Computed values

An O atom (neighbours Ga at 1.84 Å (which has 4 O), Zn at 2.01 Å (3 O), Zn at 2.10 Å (4 O), In at 2.21 Å (6 O); 3.74 Å from the defect) at an O vacancy (charge +2; the missing O was bonded to 3 In and 1 Zn; nearest metals In at 2.1 Å, In at 2.2 Å, Zn at 2.4 Å, In at 2.8 Å and Zn at 3.5 Å) in a-In–Ga–Zn–O with cation ratio In:Ga:Zn = 1:1:2 was studied in r2SCAN with half a core hole (remark: such values missed their lab check; a learned potential made the glass; includes a lasting rearrangement of the glass), where its O K-edge absorption onset shift relative to the same atom without the defect equals -0.24 eV and its defect-induced shift of the same atom's O K-edge absorption centroid equals 0.22 eV. Within r2SCAN with a full core hole, an O atom (of a hydroxyl; neighbours In at 2.10 Å (which has 4 O), In at 2.26 Å (6 O); H at 0.979 Å; 0.98 Å from the defect) at interstitial H (charge +1; as a hydroxyl; nearest metals Zn at 2.5 Å, Zn at 2.6 Å, In at 2.6 Å, In at 2.6 Å and In at 2.8 Å) in a-In–Ga–Zn–O with cation ratio In:Ga:Zn = 5:1:6 (remark: such values missed their lab check; a learned potential made the glass) is found to have an O K-edge absorption onset shift relative to the same atom without the defect of 1.77 eV and a defect-induced shift of the same atom's O K-edge absorption centroid of 0.75 eV. Within r2SCAN with half a core hole, an O atom (neighbours Ga at 1.85 Å (which has 4 O), In at 2.05 Å (5 O), Zn at 2.09 Å (5 O); 2.68 Å from the defect) at an O vacancy (charge +2; the missing O was bonded to 1 In, 1 Ga and 1 Zn; nearest metals Ga at 2.3 Å, In at 2.5 Å, Zn at 2.7 Å, Ga at 2.7 Å and Ga at 3.2 Å) in amorphous InGaZnO4 (remark: such values missed their lab check; a learned potential made the glass) is found to have an O K-edge absorption onset shift relative to the same atom without the defect of -0.58 eV and a defect-induced shift of the same atom's O K-edge absorption centroid of -0.03 eV. Within r2SCAN with half a core hole, an O atom (of a hydroxyl; neighbours Zn at 2.02 Å (which has 4 O), Ga at 2.14 Å (6 O), In at 2.28 Å (5 O); H at 0.972 Å; 0.97 Å from the defect) at interstitial H (charge +1; as a hydroxyl; nearest metals Zn at 2.4 Å, Zn at 2.5 Å, Ga at 2.6 Å, Zn at 2.7 Å and In at 2.7 Å) in amorphous In-Ga-Zn oxide (In:Ga:Zn = 1:3:2) (remark: such values missed their lab check; a learned potential made the glass) is found to have an O K-edge absorption onset shift relative to the same atom without the defect of 1.76 eV and a defect-induced shift of the same atom's O K-edge absorption centroid of 1.33 eV. An O atom (neighbours Ga at 1.86 Å (which has 4 O), In at 2.13 Å (5 O), In at 2.21 Å (5 O); 2.43 Å from the defect) at an O vacancy (charge +2; the missing O was bonded to 3 In and 1 Ga; nearest metals In at 2.2 Å, Ga at 2.3 Å, In at 2.3 Å, In at 2.8 Å and Ga at 3.1 Å) in a-In-Ga-O (cation ratio In:Ga = 3:1) was studied in r2SCAN with half a core hole (remark: such values missed their lab check; a learned potential made the glass), where its O K-edge absorption onset shift relative to the same atom without the defect equals 0.06 eV and its defect-induced shift of the same atom's O K-edge absorption centroid equals -0.10 eV. Within r2SCAN with half a core hole, an O atom (neighbours Zn at 2.02 Å (which has 5 O), In at 2.09 Å (4 O), In at 2.32 Å (5 O), In at 2.33 Å (5 O); 2.53 Å from the defect) at an O vacancy (charge +2; the missing O was bonded to 1 In, 1 Ga and 1 Zn; nearest metals Zn at 2.1 Å, Ga at 2.4 Å, In at 2.5 Å, In at 3.0 Å and Zn at 3.0 Å) in amorphous In-Ga-Zn oxide (In:Ga:Zn = 4:2:3) (remark: such values missed their lab check; a learned potential made the glass) is found to have an O K-edge absorption onset shift relative to the same atom without the defect of -0.77 eV and a defect-induced shift of the same atom's O K-edge absorption centroid of -0.27 eV. An O atom (of a hydroxyl; neighbours In at 2.22 Å (which has 5 O), In at 2.28 Å (6 O), In at 2.42 Å (5 O); H at 0.973 Å; 0.97 Å from the defect) at interstitial H (charge +1; as a hydroxyl; nearest metals In at 2.6 Å, In at 2.8 Å, In at 2.9 Å, In at 3.0 Å and Ga at 3.1 Å) in a-In–Ga–Zn–O with cation ratio In:Ga:Zn = 2:2:1 was studied in LAK with a full core hole on r2SCAN geometries (remark: such values missed their lab check; a learned potential made the glass), where its O K-edge absorption onset shift relative to the same atom without the defect equals 2.14 eV and its defect-induced shift of the same atom's O K-edge absorption centroid equals 0.81 eV. An O atom (of a hydroxyl; neighbours Ga at 1.96 Å (which has 4 O), In at 2.27 Å (6 O), In at 2.30 Å (6 O); H at 1.001 Å; 1.0 Å from the defect) at interstitial H (charge +1; as a hydroxyl; nearest metals Zn at 2.4 Å, In at 2.6 Å, Ga at 2.6 Å, In at 2.8 Å and In at 3.1 Å) in a-In–Ga–Zn–O with cation ratio In:Ga:Zn = 5:1:3 was studied in r2SCAN with half a core hole (remark: such values missed their lab check; a learned potential made the glass), where its O K-edge absorption onset shift relative to the same atom without the defect equals 1.88 eV and its defect-induced shift of the same atom's O K-edge absorption centroid equals 1.63 eV.